AuSi (110) surface [Cmcm, orthorhombic] / RPBE / ΔE_H (RPBE): 0.241 eV / CO adsorption energy (RPBE): -0.38 eV / ΔE(*H) − ΔE(*CO) (GGA-RPBE): 0.62 eV
PdMnGe (0001) surface [P-62m, hexagonal] / RPBE / ΔE_H (RPBE): -0.22 eV
Pd6ZrDy (111) surface [Fm-3m, cubic], slab: large / RPBE / ΔE_H (RPBE): -0.66 eV / CO adsorption energy (RPBE): -1.60 eV / ΔE(*H) − ΔE(*CO) (GGA-RPBE): 0.93 eV
Pt3Sc2Sr (001) surface [P4/mmm, tetragonal] / RPBE / ΔE_H (RPBE): -0.19 eV
Ru2BaO6 (10-11) surface [P-31m, trigonal] / RPBE / ΔE_H (RPBE): -0.59 eV / CH3 adsorption energy (RPBE): 0.61 eV / ΔE(*H) − ΔE(*CH3) (GGA-RPBE): -1.20 eV
ErMn2Ge2 [I4/mmm], (103) surface / RPBE / ΔE_H (RPBE): -0.03 eV / CO adsorption energy (RPBE): -1.18 eV / ΔE(*H) − ΔE(*CO) (GGA-RPBE): 1.15 eV
Ho3Cu7Si4 [C2/m] / RPBE / ΔE_H (RPBE): -0.66 eV
Zn2SeS (112) surface [P-4m2, tetragonal] / RPBE / ΔE_H (RPBE): 1.65 eV
Sc2CSb (0001) surface [P6_3/mmc, hexagonal], slab: large / RPBE / ΔE_H (RPBE): -1.00 eV
B19 RhMo (100) surface, slab: large / RPBE / ΔE_H (RPBE): -0.69 eV
Ti2GeSi3 [C222_1, orthorhombic] / RPBE / ΔE_H (RPBE): -0.105 eV
α-Ta5Si3 [I4/mcm, tetragonal] / RPBE / ΔE_H (RPBE): -1.02 eV
PrCu2Ge2 [I4/mmm], (103) surface / RPBE / ΔE_H (RPBE): 0.20 eV / ΔE_S (RPBE): -1.19 eV / hydrogen adsorption energy minus sulfur adsorption energy calculated with the RPBE functional: 1.39 eV
Pd2NdGe (101) surface [Pnma, orthorhombic] / RPBE / ΔE_H (RPBE): -0.32 eV
NiCoSi4 [R-3m, rhombohedral] / RPBE / ΔE_H (RPBE): -0.18 eV
Al2PtHf6 (11-21) surface [P-62m, hexagonal] / RPBE / ΔE_H (RPBE): -1.038 eV